First-principles data

[rev-vdW-DF2] CN on S's site in free-standing monolayer 2H-MoS2 (remark: not checked against measurements): formation energy when neutral (from graphite, N2 gas and α-S) = 3.58 eV
[HSE06 ΔSCF on r2SCAN geometries] monoclinic gallium oxide, vanadium substitutional on Ga, charge +2, on the Ga site with 4 O at 1.84 to 1.87 Å, atom: O with 1 V at 1.73 Å and 2 Ga at 1.93 to 2.12 Å, 1.7 Å from the defect (remark: such values missed their lab check): O 1s core-level shift relative to the same site in the perfect crystal = 1.52 eV, O 1s XPS chemical shift vs. the mean of all oxygen sites in the defect-free crystal = 1.65 eV
[r2SCAN+rVV10] vanadium on W's site beside O on Se's site in free-standing monolayer 2H-WSe2 (remark: not checked against measurements): pairing energy for neutral defects (positive if bound) = 0.14 eV
[r2SCAN+rVV10] hydrogen-passivated germanium (110) surface outside the reaction site, reaction Ge2H6(g) → Ge2H5* + H* (dissociative adsorption) at two bonded surface atoms (bare Ge and bare Ge), surface supercell of 1.36 nm² (remark: not checked against measurements): adsorption energy of the reactant before it reacts (negative values mean binding) = -0.45 eV, product energy referenced to the separated reactants = -1.83 eV
[r2SCAN+rVV10] RuO4 adsorbed on fluorinated α-Al2O3(0001), with 15.3 bridging F per nm², coverage 0.73 per nm², intact: E_def,surf = 0.00 eV, ΔE_def of the adsorbate = 0.00 eV, E_int between the deformed adsorbate and surface = -0.32 eV, adsorption energy contribution from nonlocal vdW correlation = -0.21 eV, zero-point energy change upon adsorption (ΔZPE) = 0.02 eV, top harmonic vibrational wavenumber of the adsorbate = 987 cm-1
[optB88-vdW//rev-vdW-DF2] elementary step CH3N(CH3)CHCH(CH3)O* + * → CH3N(CH2)CHCH(CH3)O* + H* on NiSi2(111) with Si termination (remark: the same calculation in rev-vdW-DF2 missed its lab check; no saddle was found on the path): energy of the highest point on the proposed path relative to the adsorbed reactant = 0.83 eV
[PBE0-D3(BJ)//ωB97X-D3(BJ)] gaseous CF3CHFCF3, name: 1,1,1,2,3,3,3-heptafluoropropane: ionization energy without geometry relaxation = 13.20 eV, adiabatic ionisation energy = 12.06 eV
[ωB97M-V/SMD//B3LYP-D4] aqueous cleavage of the Si-Si bond of SiH2(OH)-SiH2BH3⁻ (a cluster model of boron-doped silicon) by OH⁻, 1 M etchant, 3 more waters treated explicitly, associative channel (remark: this method missed its lab check; continuum solvation is poor at so high a charge; B3LYP-D4 and ωB97M-V disagree, so the saddle may be misplaced): Gibbs free energy of activation ΔG‡ at 25 °C for the greatest climb from the reactants or any previously reached minimum = 91.5 kJ mol⁻¹, per-bond log10 TST rate (rate in s⁻¹) for 1 M etchant at T = 25 °C = -3.2, log10 of the bimolecular Eyring rate constant per bond (L mol⁻¹ s⁻¹, 25 °C, dilute limit) = -3.2
[PBEsol + Boltzmann transport with a constant mean free path] Sc4Ir7Ge6 (space group No. 229), r²SCAN geometry (remark: not checked against measurements): transverse Lorentz-force magnetoresistance Δρ/ρ (mean over three axes, B × MFP = 100 T nm) = 0.61 %, transverse Lorentz-force magnetoresistance Δρ/ρ (mean over three axes, B × MFP = 1000 T nm) = 21 %, orbital Δρ∥/ρ0 averaged over three axes at Bℓ = 100 T·nm = 0.36 %, orbital Δρ∥/ρ0 averaged over three axes at Bℓ = 1000 T·nm = 9.3 %
[optB88-vdW//r2SCAN+rVV10] hydroxylated m-ZrO2(-111) surface (4.5 bridging OH/nm²), reaction O-H* + MoO2Cl2 → O-MoO2Cl* + HCl at a full inhibitor layer of bis(dimethylamino)dimethylsilane (bound by SiMe2(NMe2)2 + H* → SiC4H12N* + C2H7N; 2.3 per nm²), less one molecule per cell,, supercell area of 1.33 nm² (remark: not checked against measurements): energy change of reaction from isolated reactants to adsorbed products = -2.35 eV, E(separated products) − E(separated reactants) = -1.92 eV
[DFT-r2SCAN] Ge-doped ZnO (P63mc, 1.39% of Zn sites substituted, 5.9×10²⁰ cm⁻³), neutral dopants in a periodic supercell, undoped r2SCAN lattice parameters, without SOC (remark: not checked against measurements): valence-band shift ΔEv relative to the undoped crystal, aligned at the host cores = -0.017 eV, Bloch spectral weight of the VB edge = 94 %, projection of the VBM state onto Ge = 0.0 %, ΔEC on doping (host-core aligned) = -0.113 eV, fraction of spectral weight preserved at the conduction band edge = 96 %, atom-projected weight of Ge at the conduction band edge EC = 2.0 %
[ωB97M-V//ωB97X-D3(BJ)] gas-phase ion-pair formation e⁻ + MgH(vinyl) → MgH⁺ + C2H3⁻ + e⁻ (remark: not checked against measurements): thermochemical threshold at 0 K = 9.29 eV
[DFT-HSE06] β-Si3N4 (space group P63/m), Ir on Si's site, net spin 0 μB at charge -3 and 1 μB at charge -4 (remark: an unsure charge correction; such values missed their lab check): reorganization energy in charge state -3, from the optimized geometry of charge state -4 = 1.16 eV, S (q = -3, from the q = -4 geometry) = 38, effective mode energy in charge state -3, one-dimensional -3/-4 configuration coordinate = 26 meV, reorganization energy in charge state -4, from the optimized geometry of charge state -3 = 1.11 eV, S (q = -4, from the q = -3 geometry) = 35, effective mode energy in charge state -4, one-dimensional -3/-4 configuration coordinate = 27 meV
[DFT-r2SCAN] baddeleyite-type hafnium oxide, Re substitutional on Hf (Re(Hf)), spin-polarized, total moment 3 μB at charge state 0 and 2 μB at charge state -1 (remark: such values missed their lab check): reorganization energy in charge state 0, from the optimized geometry of charge state -1 = 0.78 eV, S (q = 0, from the q = -1 geometry) = 15, effective mode energy in charge state 0, one-dimensional 0/-1 configuration coordinate = 42 meV, reorganization energy in charge state -1, from the optimized geometry of charge state 0 = 0.70 eV, S (q = -1, from the q = 0 geometry) = 14, effective mode energy in charge state -1, one-dimensional 0/-1 configuration coordinate = 39 meV
[r2SCAN+rVV10] Lu/Nb co-substituted Pca2₁ ZrO2 (Lu on 12.5% of cation sites, Nb on 12.5% of cation sites), at zero stress, one Zr24Lu4Nb4O64 SQS realization, spatially uniform switching, roles of polar and spacer layers exchanged: mean anion–cation relative displacement = 0.571 Å, mean effective charge of an anion over its switching displacement = -1.97 e
[DFT-PBEsol] wurtzite AlN alloyed with Mg and Ta at 16.7% and 8.33% of the cation sites, respectively, (0001) film, -3% epitaxial strain, one Al36Mg8Ta4N48 SQS supercell (remark: the same calculation in r2SCAN+rVV10 missed its lab check): kt2 (electromechanical coupling) = 4.4 %
[optB88-vdW//r2SCAN+rVV10] TiN (100), bare, reaction MoCl5 → MoCl4* + Cl* at a full inhibitor layer of butyltrihydroxysilane (bound by Si(nBu)(OH)3 → SiC4H11O3* + ½ H2; 5.6 per nm²), supercell area of 1.78 nm² (remark: not checked against measurements; a surface atom is drawn up, over an unknown barrier; from a constrained structure, not a true saddle; its electronic state is in doubt; the adsorbed precursor is ionized, so this holds only at about one per cell): reaction barrier from the adsorbed state = 5.47 eV
[ωB97M-V/C-PCM//B3LYP-D4] wet-etch step in which aqueous HF cleaves the Ge-Ge bond of the GeH(SiH3)2-GeH3 cluster representing SiGe, adduct-free direct pathway, 1 M etchant, 3 added explicit waters (remark: this method missed its lab check; the change with temperature is unreliable; ωB97M-V's barriers for Ge and SiGe are far above those from measured etch rates): per-bond log10 TST rate (rate in s⁻¹) for 1 M etchant at T = 80 °C = -14.9
[r2SCAN-D4//ωB97X-D3(BJ)] gaseous SnCl2(NEt2), name: dichloro(diethylamido)tin (remark: not checked against measurements): ionization energy without geometry relaxation = 8.46 eV, adiabatic ionization energy (cation is a weakly bound complex of fragments) = 6.26 eV, vertical electron affinity (VEA) = 2.29 eV, EA_adiab = 2.85 eV, vertical electron detachment energy of the anion = 3.40 eV
[r2SCAN+rVV10] P21/c ZrO2 with 6.25% of the cations replaced by Lu, charge-balanced by O vacancies at 1.56% site concentration, -2% biaxial strain relative to the polar phase's (001) plane, lowest-energy orientation for this phase, one Zr30Lu2O63 SQS cell (remark: not checked against measurements): one third of the trace of the static dielectric tensor at fixed strain = 18.4, ε⊥ at constant strain (long axis ∥ film normal, twofold axis in the film plane) = 15.9, ε∞ (mean) = 4.85, minimum principal value of the static relative permittivity tensor at fixed strain = 15.6, middle principal static relative permittivity at fixed strain = 19.3, largest principal static εr at constant strain = 20.3
[RPBE//rev-vdW-DF2] *CH2C(O)CHC(CH)O → *CH2C(O)CHC(C)O + *H over Mo(321) (remark: not checked against measurements): ΔrE for separately adsorbed species = -0.66 eV
[transition-state theory on PBE0-D3(BJ)] gas-phase reaction As(OEt)3 → As(OH)(OEt)2 + C2H4 (remark: not checked against measurements): log10 of the high-pressure-limit unimolecular rate constant k∞ in s⁻¹ at 200 °C = -14.1, log10 of the high-pressure-limit unimolecular rate constant k∞ in s⁻¹ at 300 °C = -9.3, log10 of the high-pressure-limit unimolecular rate constant k∞ in s⁻¹ at 400 °C = -5.9
[ωB97M-V//ωB97X-D3(BJ)] gas-phase dissociative electron attachment e⁻ + Ti(OEt) → Ti⁻ + OEt (remark: not checked against measurements; a ground state's spin is unsure; a structure keeps a stray imaginary mode): thermochemical threshold at 0 K = 3.71 eV
[RPBE + harmonic transition-state theory on rescaled r2SCAN geometries and vibrations] copper dialuminide (space group No. 140), Cl interstitial migration, along the [001] axis of maximum diffusivity (remark: not checked against measurements; most of the impurity would be trapped at vacancies, so a measured diffusivity would be lower): common logarithm of the diffusion constant in m² s⁻¹ at 100 °C = -17.3, common logarithm of the diffusion constant in m² s⁻¹ at 400 °C = -12.4, common logarithm of the diffusion constant in m² s⁻¹ at 800 °C = -10.1, activation energy for diffusion from the Arrhenius slope at 400 °C = 0.82 eV, log₁₀[D₀/(m² s⁻¹)] at 400 °C = -6.3
[HSE06 on r2SCAN geometries] GaAs (F-43m) at 6.25% Sn occupancy of the Ga site (1.4×10²¹ Sn atoms per cm³), neutral dopants in a periodic supercell, undoped r2SCAN lattice parameters, without SOC (remark: not checked against measurements): Fermi energy measured from the bottom of the conduction band for rigid filling of the undoped host bands with as many electrons = 0.851 eV, Fermi-level DOS of the undoped crystal in the rigid-band approximation (RBA) at the same electron density n = 7.5e+21 per eV per cm³
[HSE06 on r2SCAN geometries (VASP)] silicon carbide (space group No. 216), S_C at the (111) intrinsic stacking fault, in the q = 0 charge state (remark: not checked against measurements; the charge may not stay on the guest): E_seg at the site nearest the fault plane, negative for binding = 0.865 eV, minimum segregation energy among sites near the fault, negative if attractive = 0.205 eV
[r2SCAN+rVV10] tetragonal (P42/nmc) HfO2 doped with 9.38 at.% Ti (cation basis), σ = 0, single SQS configuration, Hf29Ti3O64 (remark: this method missed its lab check; the tetragonal cell is distorted, and is tetragonal only on average): total energy difference with respect to the polar Pca2_1 polymorph = 45.7 meV per formula unit
[r2SCAN on r2SCAN+rVV10 geometries] clean RuAl(110) slab, surface Ru atom (bonded to 6 Al and 4 Ru, and to Ti of the adsorbate; 0.1 Å below the adsorbate-free surface's top heavy atom) beside reacted TiCl4 (split into Cl3Ti (on Al and Ru) and Cl (on Al and Ru)), areal coverage of 1.00 per square nanometer (remark: other products may be lower): Ru Bader charge (ground state) = -1.92 e, net Bader charge of the core-ionized ruthenium atom, core-hole charge included = -1.83 e
[r2SCAN+rVV10] lone Ir ad-atom on Ag(111): nearest-neighbor Ag distance at the lowest-energy site = 2.62 Å, height h at the preferred adsorption site, above the top atom of the clean surface = 1.92 Å, Bader charge at the most stable site = -0.24 e, adatom local spin magnetic moment, magnitude, by Hirshfeld analysis at the energetically most favorable site = 1.66 μ_B, hcp−fcc hollow-site energy difference = 0.013 eV
[scalar-relativistic r2SCAN] free pair of neutral beryllium and phosphorus atoms, lowest state identified, spin-unrestricted SCF: spin-squared expectation value ⟨S²⟩ at 0.3 Å = 0.76, spin-squared expectation value ⟨S²⟩ at 0.35 Å = 0.75, spin-squared expectation value ⟨S²⟩ at 0.4 Å = 0.75, spin-squared expectation value ⟨S²⟩ at 0.45 Å = 0.75, spin-squared expectation value ⟨S²⟩ at 0.5 Å = 0.76, spin-squared expectation value ⟨S²⟩ at 0.6 Å = 0.76
[RPBE//rev-vdW-DF2] the reaction SiCl* → Cl* + Si* on Si-terminated hexagonal MoSi2(10-11) (remark: not checked against measurements): ΔrE for separately adsorbed species = 0.00 eV
[r2SCAN+rVV10 on r2SCAN geometries] Al atom added to borophosphosilicate glass (3 B : 2 P : 14 Si), EF at midgap (remark: not checked against measurements; the glass is a bond-switching model): most stable charge state = 1 e